First-principles data

crystal; symmetry; theory; result
V2RuIr; P21/m; r2SCAN; "field gradient's asymmetry (Ru) 0.54; field gradient Vzz (Ir) -6.65 ×10²¹ V/m²; field gradient's asymmetry (Ir) 0.05"
tetragonal FePt12Sn3; P4/mmm, tetragonal; r2SCAN; field gradient's asymmetry (Fe) 0.13
hexagonal UIrGa; P-62m, hexagonal; r2SCAN; field gradient's asymmetry (Ga) 0.35
monoclinic YAu11In; C2/m, monoclinic; r2SCAN; field gradient's asymmetry (Y) 0.11
orthorhombic Sc5MnIr6; Immm, orthorhombic; r2SCAN; field gradient's asymmetry (Mn) 0.56
monoclinic HfTaPt4; C2/m, monoclinic; r2SCAN; field gradient's asymmetry (Ta) 0.49
Ir5Pd; Cmmm; r2SCAN; field gradient's asymmetry (Pd) 0.32
orthorhombic Cr2CoIr5; Amm2, orthorhombic; r2SCAN; field gradient's asymmetry (Co) 0.27